compound  case  method  remark  transition level above valence band of 4H-SiC (0/-2) [eV]
interstitial O near the interface of SiO2 on 4H-SiC(1-100)  0.1 Å into the amorphous SiO2 from interface 2, bonded to 1 C + 2 Si at charge +2, bonded to 2 Si at charge -2  r²SCAN  one site in one model; its rebonding leaves an atom further out short of a bond; its depth differs with its charge; the same calculation in HSE06 missed its lab check  2.21